Q: What does HSE03 give for V(Ti)[0] in Hf2Ti3Rh in R-3m (24-atom supercell)?
A: The DOS within ~0.4 eV of E_F is 1.042 states/eV per atom.

Q: What does PBEsol give for HfZrCSb in P-3m1?
A: The DOS within ~0.4 eV of E_F is 0.453 states/eV per atom.

Q: What does HSE06 give for V(Se)[0] (site 5 of 7) in Cd4Zn4Se7Te in Pm (32-atom supercell)?
A: The computed largest gap near E_F is 1.652 eV and the computed HOMO-LUMO energy gap ΔE_HL is 1.652 eV.

Task: estimate the HSE06 result for Rb2CaZn2S4 (010) in C2/m (t_film = 4.0 Å).
Answer: computed minimum direct energy gap 3.496 eV